Simulation summary

transition-state theory with Eckart tunneling on ωB97M-V//ωB97X-D3(BJ) predicts that the gas-phase protolysis Pt(MeCp)(CH3)3 + CH3CH(CH3)OH → Pt(CH3CH(CH3)O)(MeCp)(CH3)2 + CH4 (remark: this method missed its lab check on rates) has a log₁₀ reaction probability per collision (100 °C, high-pressure limit) of -31.9, a log₁₀ reaction probability per collision (200 °C, high-pressure limit) of -26.7, a log₁₀ reaction probability per collision (300 °C, high-pressure limit) of -23.3 and a log₁₀ reaction probability per collision (400 °C, high-pressure limit) of -20.9. DFT (r2SCAN) predicts that an In atom (bonded to 5 O; 3.93 Å from the defect) at an O vacancy holding one H (charge +1; as H on metal; the missing O was bonded to 1 In and 3 Zn; nearest metals Zn at 1.6 Å, Zn at 2.3 Å, In at 2.3 Å, Zn at 2.9 Å and Zn at 3.6 Å) in amorphous indium-zinc oxide (1:2 In:Zn) (remark: such values missed their lab check, which had only other elements; a learned potential made the glass; includes a lasting rearrangement of the glass) has a ¹¹⁵In NQCC (C_Q) of -151 MHz and an electric field gradient asymmetry parameter of 0.61. r2SCAN with semicore states predicts that an O atom (bonded to 1 Ga and 2 Zn at 1.83 to 2.02 Å) in glassy InGaZnO<sub>4</sub> (defect-free, quenched sample 8) (remark: such values missed their lab check; a learned potential made the glass) has a ¹⁷O NMR quadrupolar coupling parameter C_Q of 5.24 MHz. r2SCAN + T-matrix and Boltzmann transport predicts that the Sc<sub>Zn</sub> defect in wurtzite ZnO (charge +1, no free-carrier scattering, 1e20 defects/cm³) (remark: this method missed its lab check on dopants that give free carriers; the longest shear waves are probably too slow) has a mean inverse phonon lifetime at 0.5 THz from the defect mass difference alone of 0.0012 ns⁻¹ and a mean inverse phonon lifetime at 1 THz from the defect mass difference alone of 0.018 ns⁻¹. a mean-field microkinetic model on r2SCAN+rVV10//rev-vdW-DF2 (worse than guessing on published processes) predicts that thermal atomic layer deposition of Ru on Ru(0001) using Ru<sub>3</sub>(CO)<sub>12</sub>, O<sub>2</sub> and H<sub>2</sub>, pulsed in that order (doses: 10 Pa for 2 s then 100 Pa for 10 s then 100 Pa for 10 s, with 5 s purges) (remark: this model missed its lab check; the model has no sink for the precursor's carbon, so any that stays limits growth) has a low-temperature edge of the ALD window for temperatures scanned from 50 to 400 °C of 100 °C. LAK on r2SCAN geometries predicts that an O atom (bonded to 3 Ga; to 4 Ga without the defect; 3.20 Å from the defect) at interstitial H (charge -1; as a hydroxyl; nearest metals Ga at 2.0 Å, Ga at 2.5 Å, Ga at 2.5 Å, Ga at 3.1 Å and Ga at 3.7 Å) in amorphous Ga2O3 (remark: such values missed their lab check; a learned potential made the glass; metals trap two of the electrons, and in HSE06 such forms are almost never as stable as charge +1) has a ¹⁷O NMR quadrupolar coupling parameter C_Q of 3.47 MHz. optB88-vdW//r2SCAN+rVV10 gives the reaction Si-H* + MoO2Cl2 → Si-MoO2Cl* + HCl on Si(110), with one H on each top Si atom (1.25 nm² cell) (remark: not checked against measurements; the product isn't quite the equation's) a reaction energy from the separated reactants to the separated products of 0.74 eV. harmonic transition-state theory on optB88-vdW//rev-vdW-DF2 gives the dissociation of adsorbed MoO<sub>2</sub>(NH<sub>2</sub>)Cl<sub>2</sub> into adsorbed MoO<sub>2</sub>(NH<sub>2</sub>)Cl and Cl on Mo/N-terminated β-Mo<sub>2</sub>N(001) (remark: the same calculation in rev-vdW-DF2 missed its lab check on barriers) a log₁₀ of the forward rate constant k<sub>f</sub> (s⁻¹) at 200 °C of 12.1, a log₁₀ of the forward rate constant k<sub>f</sub> (s⁻¹) at 300 °C of 12.2, a log₁₀ of the forward rate constant k<sub>f</sub> (s⁻¹) at 400 °C of 12.3 and a log10(k<sub>rev</sub>/s⁻¹) at 300 °C, per site at unit coverages of 2.1. HISS gives coherently strained In<sub>0.5</sub>Ga<sub>0.5</sub>P on GaAs(001) (interface 1) (remark: the alloy is an ordered stand-in; not checked against measurements) a conduction band offset (CBM of In0.5Ga0.5P less that of GaAs) of 0.14 eV. ωB97M-V/SMD//B3LYP-D4 gives the third transition state in the aqueous cleavage of the Al-O bond of Al(OH)2(H2O)-OSi(OH)3 (a cluster model of a silicate of Al) by HO2⁻ (keeping its O-O bond) (3 further explicit waters, etchant at 1 mol/L, a path on which the metal first binds the new group; at this point: Al-O breaks) a WBI of the Al–O bond to the leaving group of 0.13, an IAO-derived charge of the aluminum center of 1.49 e and a partial charge on the leaving oxygen from intrinsic atomic orbital analysis of -0.89 e. HSE06+rVV10 on r2SCAN+rVV10 geometries gives isolated Zn atom on a suspended pristine 1T-HfSe<sub>2</sub> monolayer (remark: the same calculation in r2SCAN+rVV10 missed its lab check) a binding energy at the most stable site, relative to the free atom (positive = bound) of 0.23 eV. DFT (r2SCAN) predicts that SiO2 (P3121) (α-quartz structure, in tension along [10-11], other stresses relaxed) (remark: the indices depend on the axes' setting, which may be turned 180° about c from the usual one) has an elastic strain energy per atom under a tensile strain of 12.5% of 54.8 meV atom⁻¹, an elastic strain energy per atom under a tensile strain of 15% of 88.1 meV atom⁻¹, an elastic strain energy per atom under a tensile strain of 17.5% of 130.7 meV atom⁻¹, an elastic strain energy per atom under a tensile strain of 20% of 182.3 meV atom⁻¹, an elastic strain energy per atom under a tensile strain of 22.5% of 242.3 meV atom⁻¹ and an elastic strain energy per atom under a tensile strain of 25% of 310.1 meV atom⁻¹. DFT (r2SCAN) predicts that an H at an O vacancy site in amorphous Ga Zn oxide with Ga and Zn in the atomic ratio 1:2 (remark: a learned potential made the glass; not checked against measurements) has a std. dev. over sites of the lowest single-hop barrier, H from metal to hydroxyl, charge +1 of 0.21 eV and a standard deviation over sites of the lowest single-hop migration barrier for H moving between metal atoms, charge state +1 of 0.70 eV. hybrid DFT (HSE06) predicts that interstitial Mg in diamond-cubic Ge (Fd-3m) (in the lowest form on its migration path) (remark: the same calculation in r2SCAN missed its lab check) has a diagonal component of the isotropic elastic dipole tensor, P<sub>11</sub> = P<sub>22</sub> = P<sub>33</sub> (charge state +2, E<sub>F</sub> at VBM, positive for lattice expansion) of 8.6 eV. ωB97X-D3(BJ) gives the HfCl<sub>4</sub> + N<sub>2</sub>H<sub>4</sub> → Hf(NH<sub>2</sub>NH)Cl<sub>3</sub> + HCl TS (protolysis, gas phase) (singlet path) an interatomic distance R(Hf-Cl) of the cleaving bond of 3.49 Å, a Hf–Cl Mayer BO (bond being broken) of 0.12, an interatomic distance R(H-N) of the cleaving bond of 1.84 Å, a H–N Mayer BO (bond being broken) of 0.08, a d(Hf–N) of the forming bond of 2.06 Å and a forming-bond Hf-N Mayer BO of 1.27. r2SCAN+rVV10 predicts that a free-standing (101) film of 5 cation layers cut from tetragonal (P42/nmc) HfO2 (indexed on a 3.6 × 3.6 × 5.2 Å cell, with 1 HF taken up on each face per 45 Å² cell) (remark: not checked against measurements; sensitive to the arrangement of H; the k-mesh can miss a band edge) has an average ionization potential of the two surfaces of 7.66 eV, an electron affinity averaged over both surfaces of 2.71 eV and a computed band-gap energy (counting any surface states) of 5.0 eV. LAK ΔSCF on r2SCAN geometries predicts that an O atom (of a hydroxyl; neighbours Zn at 2.03 Å (which has 4 O), Zn at 2.05 Å (4 O), Zn at 2.17 Å (3 O); H at 0.966 Å; 0.97 Å from the defect) at an O vacancy holding two H (charge +2; as one H on metal and a hydroxyl; the missing O was bonded to 1 In, 2 Ga and 1 Zn; nearest metals Zn at 1.8 Å, In at 2.0 Å, Ga at 2.4 Å, Ga at 2.8 Å and Ga at 3.2 Å) in amorphous In-Ga-Zn oxide (In:Ga:Zn = 1:2:1) (remark: a learned potential made the glass; includes a lasting rearrangement of the glass; without the cell's charged background, about 0.2 eV higher per unit of positive charge) has an oxygen 1s core-level binding energy minus its mean value in the film without defects of 2.23 eV. CCSD(T)//ωB97X-D3(BJ) gives gaseous MoSF3 (name: trifluorosulfidomolybdenum) (remark: not checked against measurements) an ionisation energy (vertical) of 8.76 eV, an adiabatic ionisation potential (AIP) of 8.47 eV, a vertical electron affinity of 1.93 eV, an adiabatic electron affinity of 2.57 eV and a vertical detachment energy (VDE) of the anion of 2.97 eV. r2SCAN+rVV10 predicts that layered hexagonal (held flat) GaN with Yb on 16.7% of the cation sites (stress-free, one quasi-random Ga40Yb8N48 cell) (remark: not checked against measurements) has an E − E<sub>wz</sub> of 352.9 meV per formula unit. rev-vdW-DF2 predicts that the reaction AlClI* → AlCl* + I* on Al-terminated γ-TiAl(110) (remark: this method missed its lab check) has an E<sub>TS</sub> − E<sub>IS</sub>, with the adsorbed reactant as initial state of 0.21 eV. r2SCAN + a Boltzmann size-effect model predicts that cubic LiIrAl<sub>2</sub> (Fm-3m) ((111) top surface, current in that plane and perpendicular to [10-1], single crystal with fully diffuse surfaces) (remark: not checked against measurements; its bulk resistivity comes from a calculation that missed its lab check) has an electrical resistivity at T = 295 K for a square cross-section interconnect line with 5 nm width of 26.6 μΩ-cm, an electrical resistivity at T = 295 K for a square cross-section interconnect line with 10 nm width of 18.0 μΩ-cm and an electrical resistivity at T = 295 K for a square cross-section interconnect line with 20 nm width of 13.7 μΩ-cm. ωB97M-V/SMD//B3LYP-D4 with no outer waters predicts that the [Zr(CO<sub>3</sub>)(OH)<sub>2</sub>(H<sub>2</sub>O)<sub>3</sub>] species in an aqueous medium (pentagonal bipyramidal, singlet, ligand bound by 2 O; ligand, in any protonation state: carbonate) has an IAO net charge q(Zr) of 1.74 e, an IAO-derived net charge of bound CO<sub>3</sub> of -1.36 e, a mean q<sub>IAO</sub> per H₂O ligand of 0.18 e, a ⟨q<sub>IAO</sub>⟩ of the OH ligands of -0.46 e and a charge of the most positive hydrogen atom in the intrinsic atomic orbital basis of 0.440 e. transition-state theory on ωB97M-V//r2SCAN+rVV10 predicts that the reaction [C4H10O3Si]H* + Ru(EtCp)2 → [C4H10O3Si]Ru(EtCp)* + EtCpH (Ru(EtCp)2 = bis(ethylcyclopentadienyl)ruthenium) at a full inhibitor layer of butyltrihydroxysilane (bound by Si(nBu)(OH)3 + NH2* → SiC4H11O3* + NH3; 3.4 per nm²) on amorphous Si3N4 with 4.3 NH2 and 4.3 NH per nm² (1.16 nm² cell, gas at 10 Pa) (remark: not checked against measurements; its edge-sharing tetrahedra may be unusually reactive; one patch of a glass that a learned potential made; the slab has a lower form; with estimated vibrations) has an activation energy of the reaction from the adsorbed state, from the local Arrhenius slope at 250 °C of 3.30 eV, a base-10 logarithm of the unimolecular rate constant from the adsorbed state in s⁻¹ at 250 °C of -18.9, a log10 of the reverse rate constant in s⁻¹ at 250 °C of 5.7, an Arrhenius activation energy for desorption of the gaseous product at 250 °C of 0.76 eV, a log10[k<sub>des</sub>(product) (s⁻¹)] at 250 °C of 8.5 and a log10 of the reactive sticking probability at 250 °C of -27.3. rev-vdW-DF2 predicts that the band of the O-H stretch of hydrogen-bonded OH2 bonded to Ga (the 3rd highest in wavenumber of 5 such; one mode per cell) on GaN(0001), with OH on three in four of the top Ga atoms and H2O on the rest (1.0 nm² cell) (remark: the slab has an unscreened polarization field) has a vibrational frequency in the harmonic approximation of 2769 1/cm. hybrid DFT (HSE06) gives wurtzite BeO with Zn on 16.7% of the cation sites (stress-free, one quasi-random Be40Zn8O48 cell, single domain) (remark: not checked against measurements) a piezoelectric constant e<sub>33</sub> of 0.42 C/m², a piezoelectric constant e<sub>31</sub> of -0.26 C/m², a piezoelectric constant e<sub>15</sub> of -0.11 C/m² and a thin-film piezoelectric stress constant e31,f (clamped) of -0.37 C/m². RPBE predicts that AuCu3-type ScPd<sub>3</sub> (remark: not checked against measurements) has an EPC constant λ of 0.245, a transport electron-phonon coupling constant λ<sub>tr</sub> of 0.268 and a logarithmically averaged phonon energy ħω_log of 12.2 meV. ωB97M-V/C-PCM//B3LYP-D4 predicts that the aqueous cleavage of the Ge-Sn bond of Ge(OH)3-SnH3 (a cluster model of GeSn) by water (3 further explicit waters, in pure water, associative path) (remark: this method missed its lab check; in ωB97M-V/SMD it lies below a neighboring minimum, so is no barrier from that side) has a G<sub>rel</sub> of the 1st TS (Ge–O formation with 2-fold H transfer, 25 °C, separated reactants as reference) of 86.7 kJ mol⁻¹. transition-state theory with Eckart tunneling on PBE0-D3(BJ)//ωB97X-D3(BJ) predicts that the gas-phase oxidative addition Ru(chd)(CO)2 + H2 → RuH2(chd)(CO)2 (chd: 1,3-cyclohexadiene) (remark: the same calculation in ωB97M-V missed its lab check on rates; in ωB97M-V at 300 °C it's limited by collisions, so only an upper bound; a lower saddle may exist; overstated, as the saddle lies below the reactants; may be far slower at low pressure) has a log10 of the high-pressure-limit rate constant (cm³ molecule⁻¹ s⁻¹) at 100 °C of -8.8, a log10 of the high-pressure-limit rate constant (cm³ molecule⁻¹ s⁻¹) at 200 °C of -8.8, a log10 of the high-pressure-limit rate constant (cm³ molecule⁻¹ s⁻¹) at 300 °C of -9.0 and a log10 of the high-pressure-limit rate constant (cm³ molecule⁻¹ s⁻¹) at 400 °C of -9.3. r2SCAN+rVV10 predicts that the reaction Zn* + 2 Cl* + H(Me2amd)(g) → Zn vacancy + ZnCl(Me2amd)(g) + HCl(g) (Me2amd = N,N'-dimethylacetamidinate) at a top Zn atom (originally bonded to 4 Cl) on δ-ZnCl2(100) (1.82 nm² cell) (remark: this method missed its lab check on which materials etch) has an overall reaction energy, normalised to the number of atoms removed of 3.06 eV. ωB97M-V//ωB97X-D3(BJ) gives gaseous GaO⁺ (triplet, cation of: gallium monoxide) (remark: the singlet is spin-contaminated, so the true gap is probably about twice this) a singlet–triplet splitting ΔE<sub>ST</sub> (singlet minus triplet, no ZPE) of 0.39 eV. r2SCAN+rVV10 gives (Mg, Ti)-codoped w-AlN with Mg on 16.7% and Ti on 16.7% of cation sites ((0001) film at -1% biaxial strain, one quasi-random Al32Mg8Ti8N48 cell) a density (ρ) of 3.361 g/cm^3, an effective frequency of polar phonons polarised perpendicular to c of 639 1/cm and an effective polar phonon frequency along c of 566 1/cm. rev-vdW-DF2 predicts that an overlayer of CH<sub>3</sub> on Si-terminated MnP-type RhSi(011) (axes b < a < c) (1.58 nm² cell) (remark: not checked against measurements) has an adsorption energy per adsorbate averaged over the adlayer, 0.6 per square nanometre, negative if bound of -2.63 eV, an adsorption energy per adsorbate averaged over the adlayer, 2.5 per square nanometre, negative if bound of -2.63 eV, an adsorption energy per adsorbate averaged over the adlayer, 3.8 per square nanometre, negative if bound of -2.59 eV, an adsorption energy per adsorbate averaged over the adlayer, 5.1 per square nanometre, negative if bound of -2.57 eV, an adsorption energy per adsorbate averaged over the adlayer, 6.3 per square nanometre, negative if bound of -2.39 eV and an adsorption energy per adsorbate averaged over the adlayer, 7.6 per square nanometre, negative if bound of -2.26 eV.